Simulation summary

formula & space group & system & method & surface energy γ [J m⁻²] \\
\hline
orthorhombic WPt$_2$ & Cmcm, No. 63 & (001) surface, slab thickness = 6.8 Å & EAM (force field) & 2.05 \\